Calculated properties

monoclinic HfO2, O_i center, charge +1, spin 1/2, about C1 symmetry, nucleus: O with 1 O at 1.38 Å and 3 Hf at 2.17 to 2.34 Å, 1.38 Å from the atom with the most spin / HSE06 / l = 1 component of the spin population in the atom's PAW sphere 0.117 electrons
β-Ga2O3, Vac_O-N_O associate, charge 0, spin 1/2, on the O site with 3 Ga at a mean 1.91 Å and the O site with 4 Ga at a mean 2.01 Å, about Cs symmetry, nucleus: O with 3 Ga at 1.84 to 1.95 Å, 3.25 Å from the atom with the most spin, mean of 2 alike / HSE06 (remark: this charge is never the stable one) / l = 1 component of the spin population in the atom's PAW sphere 0.008 electrons
sinoite (Si2N2O), B_Si center, charge +1, spin 1, about C1 symmetry, nucleus: N with 1 B at 1.63 Å and 2 Si at 1.82 Å, with the most spin / HSE06 / l = 1 component of the spin population in the atom's PAW sphere 0.531 electrons
α-quartz SiO2, C_Si center, charge +1, spin 1/2, about C1 symmetry, nucleus: O with 1 Si at 1.66 Å, with the most spin / HSE06 / l = 1 component of the spin population in the atom's PAW sphere 0.720 electrons
wurtzite AlN (P63mc), C on Al's site, charge -2, spin 1/2, about Cs symmetry, nucleus: N with 4 Al at 1.80 to 2.16 Å, 2.78 Å from the atom with the most spin / HSE06 (remark: this charge is never the stable one) / l = 1 component of the spin population in the atom's PAW sphere 0.030 electrons
monoclinic InGaZnO4 (P2/m), N_O-Li_Zn associate, Ga and Zn ordered in rows, charge +3, spin 1/2, on the O site with 2 Ga and 2 Zn at a mean 1.99 Å, about C1 symmetry, nucleus: N with 2 O at 1.32 to 1.38 Å and 1 Li at 1.86 Å, part of the defect and with the most spin / HSE06 / l = 1 component of the spin population in the atom's PAW sphere 0.469 electrons
bixbyite In2O3 (Ia-3), O_i-O_i associate, charge +1, spin 1/2, about C1 symmetry, nucleus: O with 1 O at 1.33 Å and 2 In at 2.20 to 2.31 Å, part of the defect and with the most spin / HSE06 / l = 1 component of the spin population in the atom's PAW sphere 0.483 electrons
α-Al2O3 (R-3c), Vac_O-Vac_O associate, charge +1, spin 1/2, about Ci symmetry, nucleus: O with 4 Al at 1.85 to 2.00 Å, 1.95 Å from the atom with the most spin, mean of 2 alike / HSE06 / l = 1 component of the spin population in the atom's PAW sphere 0.016 electrons
HfZrO4 (Pc), Al on Hf's site next to a vacancy of O, polar orthorhombic phase, Hf and Zr in alternate (001) planes, charge +2, spin 1/2, on the O site with 2 Hf and 2 Zr at a mean 2.19 Å, about C1 symmetry, nucleus: O with 2 Hf at 2.05 to 2.25 Å and 1 Zr at 2.10 Å, 2.62 Å from the atom with the most spin / HSE06 / l = 1 component of the spin population in the atom's PAW sphere 0.058 electrons
rutile GeO2, Vac_Ge center, charge 0, spin 1, about Cs symmetry, nucleus: O with 1 O at 1.23 Å, part of the defect and with the most spin / HSE06 (remark: a lower, rearranged state exists; the state is in doubt; the ground state is unsure) / l = 1 component of the spin population in the atom's PAW sphere 1.058 electrons
β-Si3N4, Y_Si center, charge 0, spin 1/2, about Cs symmetry, nucleus: N with 3 Si at 1.71 to 1.74 Å, 2.71 Å from the atom with the most spin, mean of 2 alike / HSE06 / l = 1 component of the spin population in the atom's PAW sphere 0.021 electrons
GaN, Vac_Ga center, charge -1, spin 1, about Cs symmetry, nucleus: N with 3 Ga at 1.92 to 1.93 Å, with the most spin, mean of 2 alike / HSE06 / l = 1 component of the spin population in the atom's PAW sphere 0.536 electrons